ordered Ta0.5Nb0.5N (P-6m2), under uniaxial strain of +2% in the [0001] direction
functional: DFT (r2SCAN)
density of electronic states g(E) within roughly 0.2 eV on either side of the Fermi level: 0.044 states/eV per atom
energy relative to the unstrained structure: 10.14 meV/atom
σ (uniaxial, tension positive): 14.82 GPa

TaTiCo6 (P-6m2), on the lattice of TaVCo6
functional: DFT (LDA)
density of electronic states g(E) within roughly 0.2 eV on either side of the Fermi level: 1.192 states/eV per atom

ordered Cd0.5Zn0.5O (P4mm), constrained to the SnZnO2 lattice
functional: r²SCAN+rVV10
density of electronic states g(E) within roughly 0.2 eV on either side of the Fermi level: 0.176 states/eV per atom
⟨vF⟩: 4.961 10⁵ m/s

InGaNSb (Pmc21), under uniaxial strain of +2% in the [001] direction, other dimensions fixed
functional: DFT (PBEsol)
density of electronic states g(E) within roughly 0.2 eV on either side of the Fermi level: 0.136 states/eV per atom
energy relative to the unstrained structure: 3.924 meV/atom
σ (uniaxial, tension positive): 2.943 GPa